ωB97M-V//ωB97X-D3(BJ) predicts that gaseous Pt(C2Me2)(CO) (name: (2-butyne)(carbonyl)platinum) (remark: not checked against measurements) has an ionization energy (adiabatic) of 7.73 eV.
B2GP-PLYP-D3(BJ)//ωB97X-D3(BJ) gives gaseous MoF5(NiPr2) (name: (diisopropylamido)pentafluoromolybdenum) (remark: not checked against measurements; the ion is at best metastable) an ionization energy (adiabatic) of 9.26 eV.
ωB97M-V//ωB97X-D3(BJ) gives gaseous PCl(NiPr2) (name: chloro(diisopropylamido)phosphorus) (remark: not checked against measurements) an ionization energy (adiabatic) of 6.29 eV.
CCSD(T)//ωB97X-D3(BJ) gives gaseous PCl2(NHtBu) (name: (tert-butylamino)dichlorophosphine) (remark: not checked against measurements; the ion is at best metastable) an ionization energy (adiabatic) of 8.62 eV.
CCSD(T)//ωB97X-D3(BJ) gives gaseous Te(NEt2)(OH) (name: (diethylamido)(hydroxo)tellurium) (remark: not checked against measurements; the ion is at best metastable) an ionization energy (adiabatic) of 7.39 eV.
PBE0-D3(BJ)//ωB97X-D3(BJ) gives gaseous Zr(GeH3)Cl3 (name: trichloro(germyl)zirconium) (remark: not checked against measurements) an AIE (cation rearranges) of 8.73 eV.
CCSD(T)//ωB97X-D3(BJ) predicts that gaseous CrO2Et2 (name: diethyldioxochromium) (remark: not checked against measurements; a large triples correction; spin-contaminated) has an AIE (cation rearranges) of 8.10 eV.